Crystal	Symmetry	System	Method	Volume change (at 19.2% shear strain) [%]	Volume change (at 21% shear strain) [%]
Al$_{3}$Sc intermetallic	Pm$\bar{3}$m	L12 structure, in shear on (110) along [1-10], other stresses relaxed	r2SCAN meta-GGA	2.2	2.5